Computed values

According to mBEEF, YSi2 (P6/mmm) (-2% uniaxial strain along [0001]) has a density of states within about 0.2 eV of the Fermi level of 0.547 states/eV per atom, a mean Fermi velocity of 7.370 10⁵ m/s, an energy relative to the unstrained cell of 2.342 meV/atom and a uniaxial stress, positive in tension of -2.134 GPa. According to r2SCAN, NpAu2Sn2 (I4/mmm, #139) (remark: not the ground state) has a density of states within about 0.2 eV of the Fermi level of 0.316 states/eV per atom, a spin polarisation near the Fermi level of 8.55 % and a largest spin moment on one atom of 4.048 μB. In the lab, SnBr2 (Pnma) shows a band gap of 3.4 eV. According to rev-vdW-DF2, tin dibromide (P42/mnm, #136) has a calculated smallest direct gap of 1.788 eV. According to vdW-DF2, InAl2N2As (P3m1, #156) has a density of states within about 0.4 eV of the Fermi level of 0.249 states/eV per atom. According to HSE06+SOC, Co2Ga2Se5 (P-3m1) (at 1.5 GPa) has a magnetic moment of 0.22 μB/atom. At the r2SCAN level, Ca4Al2Ge2AsP (Pm, #6) (remark: doubtful: the gap is so narrow that the bands may be inverted) shows an electron effective mass of 0.30 m_e. At the LDA level, Sc2Ni9Ga (P4/mmm, #123) shows a density of states within about 0.4 eV of the Fermi level of 1.002 states/eV per atom, a spin polarisation near the Fermi level of -8.50 % and a largest spin moment on one atom of 0.151 μB. According to HISS, Nb2Ni (Fmmm) (on the lattice of Nb2Pd) has a bulk modulus of 136 GPa. At the TASK level, HgZn5S5Se (P3m1, #156) shows a hole mass (harmonic mean over directions) of 0.621 m_e and a median energy of the optical transitions of 7.447 eV. At the LDA level, Co4PdPt3 (P-6m2, #187) shows a magnetic moment of 1.09 μB/atom. At the HSE06 level, InSbS2 (P4/mmm, #123) shows a calculated band gap of 0.00 eV. According to HSE06, Hf6MnAsP (P-6) (spins ferromagnetic) has a density of states within about 0.4 eV of the Fermi level of 0.416 states/eV per atom and a spin polarisation near the Fermi level of -2.65 %. At the PBEsol level, MnCu3Fe6Al6 (C2, #5) (+0.5% (010) biaxial strain) shows a magnetic moment of 0.20 μB/atom. According to r2SCAN, CoFe7 (Fm-3m) (on the lattice of CoCu7) has a magnetic moment of 2.65 μB/atom. According to revPBE0, C7H10O5 (P1, #1) (2 GPa) has a calculated band gap of 7.31 eV. According to r2SCAN, dicobalt trioxide (Ia-3, #206) has a bulk modulus of 261 GPa.